Simulation summary

compound; symmetry; theory; remark; mixing enthalpy with respect to R3m CsLaTe2 and R3m CsLaS2 [meV per atom]
Cs3La3Te2S4; #1; HSE06; doubtful: it includes the strain energy of another functional's geometry; 27.47